With DFT-r2SCAN, we obtain for V4N2AsSb (space group P-6m2) (on the lattice of Ti4N2AsSb) a mean distance to the nearest neighbour of 2.255 Å and a mean distance from the V site to its 3 nearest neighbours of 2.077 Å.

Calculations on CuLa2LiSi2 (space group P-6m2, No. 187) with DFT-r2SCAN yield a density of states within about 0.2 eV of the Fermi level of 0.147 states/eV per atom.

With DFT-PBEsol, we obtain for Heusler Co2MnSi (space group Fm-3m, No. 225) (+0.5% biaxial strain in the (001) plane) a lowest optical phonon at the zone centre (negative if imaginary) of 259.8 cm⁻¹.

With DFT-HSE06, we obtain for C2Hf2Ta (space group R-3m, No. 166) an energy of formation of -0.82 eV per atom.

Calculations on AlGa4Sb5 (space group Imm2, No. 44) with MACE-MPA-0 (machine-learned potential) (remark: without LO-TO splitting) yield a top optical phonon of 284 cm⁻¹.

As measured, GeNiTi (NiTiSi type, Pnma) has a density of 7.11 g/cm³ (293 K, X-ray density, X-ray diffraction). With DFT-PBEsol, we obtain for GeNiTi half-Heusler a lattice constant a of 5.592 Å, a density of 6.808 g/cm³, a mean distance to the nearest neighbour of 2.421 Å and a mean distance from Ni to its 8 nearest neighbours of 2.421 Å.

Calculations on Pb2Zn3S2Se3 (space group R3m) (on the lattice of Hg2Zn3S2Se3) with DFT-r2SCAN (remark: without LO-TO splitting) yield a top optical phonon of 343 cm⁻¹.

Calculations on stannite Cu2MnSnSe4 (space group I-42m) (-1% biaxial strain in the (001) plane) with N12 yield a volume of 22.8 Å³ per atom.

With DFT-PBEsol, we obtain for RbSrSbCl6 (space group P312) a volume of 35.0 Å³ per atom.

Calculations on CaC2-type C2Sr (+1% biaxial strain in the (100) plane) with DFT-PBEsol yield a lowest optical phonon at the zone centre (negative if imaginary) of 193.2 cm⁻¹.

With DFT-r2SCAN, we obtain for BiO6PSr (space group P312, No. 149) (remark: doubtful) a hole mass (harmonic mean over directions) of 4.497 m_e.

Calculations on TaNbMo8 (space group Cmmm) (+2% biaxial strain in the (001) plane) with BEEF-vdW (remark: doubtful) yield a density of states within about 0.2 eV of the Fermi level of 0.520 states/eV per atom and an energy relative to the unstrained cell of 13.10 meV/atom.

Calculations on Mg2Cd3HgTe6 (space group P3m1) with DFT-r2SCAN yield a lattice constant a of 4.623 Å, a lattice constant c of 22.56 Å, a density of 5.377 g/cm³ and a mean distance to the nearest neighbour of 2.820 Å.

As measured, unstrained In2O3 (Ia-3) has an electronic permittivity of 3.95. As measured, unstrained In2O3 (cubic, Tl2O3 type, Ia-3) has a refractive index of 2.08 (at 589.3 nm). Calculations on bixbyite In2O3 (space group Ia-3, No. 206) (+2.4% biaxial strain in the (001) plane) with r²SCAN+D4 yield a mean electronic relative permittivity of 4.425 and a long-wavelength refractive index (mean over directions) of 2.103.

With DFT-PBEsol, we obtain for FeV4W3 (space group Im-3m, No. 229) (+3.6% shear strain between [110] and [001]) a density of states within about 0.2 eV of the Fermi level of 0.541 states/eV per atom, an energy relative to the unstrained cell of 4.457 meV/atom and a shear stress of 3.145 GPa.

Calculations on In4GaP4Sb (space group Imm2) (at 6 GPa) with DFT-HSE06 yield a lattice constant a of 4.086 Å, a lattice constant b of 4.088 Å, a lattice constant c of 29.07 Å, a density of 5.298 g/cm³, a mean distance to the nearest neighbour of 2.479 Å and a shortest distance from Sb to its first shell of neighbours of 2.689 Å.